DFT results

[DFT (PBEsol)] Fe5Co4Ni (space group P4/m): calculated band gap = 0.00 eV
[DFT (LDA)] Ti2W2Co2NiPt (space group Cmmm) (remark: doubtful: it includes the strain energy of another functional's geometry): E_f = -0.25 eV per atom